Simulation summary

Ca2Zn4S2TeSe3 [C2] was studied in MGGAC, where its effective mass of electrons equals 0.24 m_e.
Within PBEsol, CsPbSb [No. 160] (remark: doubtful) is found to have an effective mass of electrons of 0.21 m_e.
AsSeCl [R3m] was studied in PBEsol+D3(BJ), where its effective mass of electrons equals 0.25 m_e.
MgCd₂Zn₂Te₅ [No. 160] was studied in r2SCAN, where its effective mass of electrons equals 0.12 m_e.
Within r²SCAN+D3(BJ)-ATM, Ca₄TeSF₄ [No. 12] is found to have an effective mass of electrons of 0.63 m_e.
Within optPBE-vdW, Na₂CdGeTe₂Se₂ [No. 5] is found to have an effective mass of electrons of 0.12 m_e.
Within rVV10, Y2H2TeSe3 [Pm] is found to have an effective mass of electrons of 0.71 m_e.
CdInGaSiO₆ [No. 146] was studied in r2SCAN, where its effective mass of electrons equals 0.26 m_e.
MgZn₅SSe₅ [No. 6] was studied in LDA, where its effective mass of electrons equals 0.11 m_e.
Within r2SCAN, Na₄AgF₄Br [No. 8] is found to have an effective mass of electrons of 0.53 m_e.
Within SOGGA, SnPAsO₆ [No. 149] is found to have an effective mass of electrons of 0.40 m_e.
GaAl3SbAs3 [Pmm2] was studied in PBEsol, where its effective mass of electrons equals 0.13 m_e.